1. ZnAlPS (R3m): DD-r2SCANH with spin-orbit coupling minimum direct energy gap less the fundamental gap with the dielectric-dependent hybrid DD-r²SCANH 0.16 eV